Within r2SCAN, Ge₂SbTa (space group R3m) is found to have a V/N of 20.8 Å3/atom.
Within PBEsol, beta-silver mercury iodide ((001)-plane biaxial strain: +2.4%, cell clamped out of plane) is found to have a lowest ω_opt(Γ) (< 0 if imaginary) of 28.42 1/cm.
MoPtSi₄Ti₂ (space group Pm) was studied in r2SCAN, where its density of states within about 0.2 eV of the Fermi energy equals 0.563 states/eV per atom.
A 2D slab of NbS₄Ti (using the NbWS₄ cell parameters) was studied in MACE-MPA-0 (machine-learned potential), where its lowest ω_opt(Γ) (< 0 if imaginary) equals 114.2 1/cm.
Within LDA, CaCu5-type Cu₅Y (ε_biax = -0.5% in the (0001) plane) is found to have a calculated Eg of 0.00 eV.
F₆O₄PbZr₃ (space group Fm3̄m) (ε_biax = +1.5% in the (001) plane) was studied in PBEsol, where its ρ equals 6.660 g/cm3, its average nearest-neighbor distance ⟨dNN⟩ equals 2.183 angstrom, its minimum first-shell coordination distance d_min of Pb equals 2.548 angstrom, its distance from lead to the furthest atom in its first coordination sphere equals 2.548 angstrom and its εzz (z normal to the (001) plane) equals -1.547 %.
Within rev-vdW-DF2, InAgO (space group P4/mmm) is found to have an elastic stiffness constant C44 of 4.29 GPa.
As₂Ga₃P (space group Cm) (Cm configuration) was studied in MACE-MPA-0 (machine-learned potential), where its formation energy equals -0.38 eV atom⁻¹.